First-principles data

Within r2SCAN+SOC, rhombohedral barium bismuthate (remark: doubtful) is found to have a theoretical widest gap in the density of states around EF of 0.684 eV. Ni5Ag3 (Cmmm) was studied in r2SCAN, where its net magnetic moment μ equals 0.4 Bohr magnetons per atom. A neutral N vacancy (site 7 of 8) in Sc4InGa3N8 (P3m1) (48-atom cell) was studied in HSE06, where its theoretical HOMO-LUMO energy gap ΔEHL equals 0.000 eV. Within r2SCAN+D3(BJ), monoclinic Si4SOSe6 (Cm, monoclinic) is found to have a mean atomic volume of 26 Å^3/atom. Within r2SCAN, the (11-20) facet of rhombohedral V2GaC (R-3m, rhombohedral) (5.8 Å thick layer) is found to have a work function φ of 4.0 eV. A neutral tin vacancy in cubic YAl4Sn (F-43m, cubic) (48-atom simulation cell) was studied in r2SCAN, where its mean radial shift ⟨Δr⟩ of the defect's first neighbours (negative if inward) equals -0.013 Å and its maximum host-atom displacement equals 0.057 Å. Antimony incorporated on the sulfur sublattice (site 1 of 2) in rhombohedral HgZn5S4Te2 (R3, rhombohedral) (substitution level 1/8) was studied in HSE06 (remark: doubtful: it includes the strain energy of another functional's geometry), where its substitution energy equals 2.6 eV. Within HISS, a sheet of trigonal CdMn2Br6 (P-31m, trigonal) (1L nanosheet) is found to have a maximum local spin moment of 4.696 μB. Within MS0, a neutral hydrogen vacancy in portlandite CaH2O2 (45-atom simulation cell) is found to have a net spin magnetization integrated over the cell of 1 μB and a maximum local spin moment of 0.723 μB. Hf2TaSe4Te2 (C2/m) was studied in HSE06+D3(BJ), where its theoretical band-gap energy equals 0.0 eV. Within r2SCAN, triclinic HfZr2Fe4Co5 (P1, triclinic) is found to have an average distance from Fe to its 6 nearest neighbors of 2.437 Å. Within BEEF-vdW, a (110) film of Zr2FeIn (thickness ≈ 9 Å, indices referred to the ordered cell, Al substituted for the outermost In) is found to have a theoretical band-gap energy of 0.0 eV. Within r2SCAN, hexagonal Zr5Sb3P (P63/mcm, hexagonal) is found to have a density of states N(E) averaged over approximately EF ± 0.4 eV of 0.541 states/eV per atom. A neutral platinum vacancy (next to 1 As, 7 Cu and 4 Pt) in orthorhombic Pt6Cu5As (Immm, orthorhombic) (36-atom simulation cell) was studied in r2SCAN, where its mean radial shift ⟨Δr⟩ of the defect's first neighbours (negative if inward) equals -0.061 Å and its maximum host-atom displacement equals 0.249 Å. Within MACE-MPA-0 (machine-learned potential), nitrogen incorporated on the sulfur sublattice (site 1 of 3) in orthorhombic Pb5CdS3Se3 (Pmm2, orthorhombic) (substitution level 1/6) is found to have a substitution energy of 3.1 eV. Boron incorporated on the silicon sublattice (site 3 of 5) in monoclinic Ta3Si5C8 (Pm, monoclinic) (substitution level 1/10) was studied in BEEF-vdW, where its density of states N(E) averaged over approximately EF ± 0.4 eV equals 0.338 states/eV per atom. Within PBEsol, germanium incorporated on the aluminum sublattice in trigonal AgAlSe2 (silver aluminum selenide) (P3m1, trigonal) (doped with 25% germanium) is found to have a theoretical HOMO-LUMO energy gap ΔEHL of 0.000 eV. Within rev-vdW-DF2, AlB2-type niobium diboride is found to have a density of states N(E) averaged over approximately EF ± 0.4 eV of 0.344 states/eV per atom. Ni2Zn2Ge (P-3m1) was studied in MACE-MPA-0 (machine-learned potential), where its mean atomic volume equals 14 Å^3/atom. tetragonal CuZn2AlTe4 (I-42m, tetragonal) was studied in B3LYP, where its theoretical widest gap in the density of states around EF equals 2.238 eV and its theoretical HOMO-LUMO energy gap ΔEHL equals 2.238 eV. Within PBEsol, the (100) facet of tetragonal TiTaMn (I4mm, tetragonal) (10.6 Å thick layer) is found to have a net magnetic moment μ of 0.3 Bohr magnetons per atom. vysotskite (palladium sulfide) (P42/m, tetragonal) was studied in B3LYP, where its theoretical widest gap in the density of states around EF equals 1.164 eV and its theoretical HOMO-LUMO energy gap ΔEHL equals 1.164 eV. As measured, PdS (P42/m) has a band gap of 1.6 eV (approximate, n-type). Within r2SCAN+SOC, a neutral nitrogen vacancy (site 1 of 5) in triclinic Ga6Al2N5As3 (P1, triclinic) (32-atom host supercell, chemical potentials taken from the elemental phases) (remark: doubtful: it includes the strain energy of another functional's geometry) is found to have an energy of formation of 2.3 eV. The (110) facet of tetragonal BaCaAu2 (P4/mmm, tetragonal) (5.3 Å thick layer) was studied in HSE06, where its theoretical band-gap energy equals 0.0 eV. Within HISS, trigonal TiVInC (P-3m1, trigonal) is found to have a density of states N(E) averaged over approximately EF ± 0.4 eV of 0.369 states/eV per atom. Within PBEsol, the (001) facet of cubic V2Al3 (P4132, cubic) (11.6 Å thick layer) is found to have a density of states N(E) averaged over approximately EF ± 0.2 eV of 0.835 states/eV per atom. Se substituting for Te in Pd2MnTe4 (I41/amd) (1 in 16) was studied in BEEF-vdW, where its density of states N(E) averaged over approximately EF ± 0.4 eV equals 0.661 states/eV per atom, its near-EF spin polarization equals -12.61 %, its net spin magnetization integrated over the cell equals 10.53 μB and its maximum local spin moment equals 3.312 μB. Within r2SCAN, a neutral strontium vacancy in cubic Ba2Sr6Au (Fm-3m, cubic) (36-atom simulation cell) is found to have a mean radial shift ⟨Δr⟩ of the defect's first neighbours (negative if inward) of -0.195 Å and a maximum host-atom displacement of 0.316 Å. HfNbO4 (P-421m) was studied in SOGGA, where its density of states N(E) averaged over approximately EF ± 0.4 eV equals 0.565 states/eV per atom. Tin incorporated on the indium sublattice (site 1 of 2) in rhombohedral ScInO3 (R3, rhombohedral) (substitution level 1/8) was studied in HSE06, where its substitution energy equals 1.9 eV. Within GAM, Br substituting for Se in a sheet of PtTa2S4Se2 (1 in 10) (remark: doubtful: it includes the strain energy of another functional's geometry) is found to have a substitution energy of 0.1 eV. orthorhombic BiSeI (bismuth selenoiodide) (Pnma, orthorhombic) was studied in PBE0@PBE, where its theoretical widest gap in the density of states around EF equals 2.868 eV and its theoretical HOMO-LUMO energy gap ΔEHL equals 2.868 eV. Experiment gives it a band gap of 1.32 eV (SbSI type).